With LDA, we obtain for trigonal CaInSnH [P3m1] a single-crystal elastic constant C44 of 27.27 GPa, a Voigt-Reuss-Hill Poisson ratio ν$_{VRH}$ of 0.253, a longitudinal wave speed c$_L$ in a polycrystal of 3.929 km/s, an isotropic aggregate V$_S$ of 2.259 km/s and a θ$_D$ from elastic constants of 269.7 K.